C12H9ClMnN8 (No. 2) | r2SCAN+rVV10 shifted to the HSE06 gap | n(0) 1.92 | optical permittivity ε_opt 3.70 | n(589 nm) 2.03 | birefringence in the long-wavelength limit 0.456 | birefringence (λ = 589 nm) 0.594 | energy at which direct absorption first reaches 1 per micrometre 2.07 eV